DFT results

Compound & Symmetry & Case & Method & Remark & Result \\
\hline
Mg$_2$RuCoSb$_2$ & C2/c, No. 15 & - & PBEsol & - & electronic density of states near the Fermi level (within about 0.4 eV) 0.587 states/eV per atom; spin polarisation near the Fermi level -0.50 %; maximum atom-resolved spin moment 0.479 μB \\
Zr$_6$RuBi$_2$ & P31m, No. 157 & scandium atom occupying a zirconium lattice site (13-fold site), on 1 of 18 sublattice sites & r²SCAN & - & unit-cell parameter a 7.993 Å; lattice parameter c 3.708 Å; mean dopant–neighbour distance over the 13 closest atoms 3.309 Å; ΔV/V (per-atom volumes) 0.314 % \\
PtAgCu$_5$Al & R3m, No. 160 & - & PET-OMat-S (machine-learned potential) & - & ΔH$_f$ -0.08 eV atom⁻¹ \\
W2SeTe3 & P2/m & sheet, 2 layers & rev-vdW-DF2 & - & ionization potential 4.50 eV \\
Ga3Al4As7 & Cm & neutral Al vacancy (site 1 of 4), 28-atom cell, from the pure elements & SCAN+rVV10 & doubtful: it includes the strain energy of another functional's geometry & energy of formation 4.29 eV \\
NiSnBi & R-3m & - & PBEsol & - & bulk modulus B 62 GPa \\
Y$_5$RhAu$_4$ & P4/mmm, No. 123 & - & PET-OMAD-S (machine-learned potential) & - & polycrystalline shear modulus in the Voigt-Reuss-Hill approximation 33.38 GPa; VRH-averaged elastic modulus E 89.49 GPa; C$_{11}$ 132.2 GPa; C$_{12}$ 74.90 GPa; C$_{13}$ 73.87 GPa; C$_{33}$ 132.7 GPa \\
CsLi2BiBr6 & R-3 & (11-20) surface, 10.4 Å film & r²SCAN+rVV10 & - & ionization potential 6.90 eV \\
LaGa$_3$ & C2/m, No. 12 & tin atom occupying a gallium lattice site (site 3 of 3), on 1 of 24 sublattice sites & PBEsol & - & electronic density of states near the Fermi level (within about 0.4 eV) 0.327 states/eV per atom \\
SnGeSeTe & Cc & - & PBEsol & - & shortest interatomic distance 2.588 Å \\
trigonal silver fulminate (AgNCO) & R$\bar{3}$, No. 148 & zinc atom occupying a silver lattice site, on 1 of 6 sublattice sites & HSE06 & - & energy of substitution 0.78 eV \\
Rb$_2$Co$_2$NiS$_4$(1 1 0) slab & Fmmm, No. 69 & 7.3-Å-thick slab & HSE06 & - & maximum atom-resolved spin moment 1.936 μB \\